Computed values

MACE-MPA-0 (machine-learned potential) gives TaAsO (space group P21/c) (remark: without LO-TO splitting) a maximum zone-center phonon frequency (no LO-TO splitting) of 440 cm-1. PBEsol predicts that Sc2InAlN4 (space group R-3m) (+1% uniaxial strain along [0001]) has a strain energy of 1.229 meV atom⁻¹ and a uniaxial tensile stress (negative in compression) of 3.845 GPa. PBE predicts that sphalerite-type cadmium selenide (+3% strain along [001], no Poisson relaxation) (remark: without LO-TO splitting) has a maximum zone-center phonon frequency (no LO-TO splitting) of 149 cm-1. In the lab, unstrained CdSe (zincblende, F-43m) shows a zone-centre TO phonon of 169 cm⁻¹ (300 K). PBE predicts that PtMnO2 (space group P4/mmm) has a mass density of 9.976 g cm⁻³, an average nearest-neighbor distance of 2.267 angstrom, a cell parameter a of 3.205 angstrom, a c-axis lattice parameter of 4.569 angstrom and a Pt-site bond length averaged over the 6 nearest neighbours of 2.273 angstrom. PW91 predicts that HfZr2CN2 (space group I4mm) (+1.6% (001) biaxial strain) has a calculated band gap of 0.0 eV. PET-MAD-S 1.6 (machine-learned potential) predicts that Cd7S2Se5 (space group Immm) has a lowest zone-center optical phonon frequency (negative if imaginary) of 36.53 cm-1. PET-OMat-S (machine-learned potential) gives Ti3Ta3C4Si2 (space group P3m1) (-0.8% (0001) biaxial strain) a strain energy of 1.892 meV atom⁻¹ and a mean in-plane stress (negative in compression) of -3.062 GPa. TASK predicts that Sr3P4 (space group Fdd2) has a calculated minimum vertical band gap of 1.579 eV.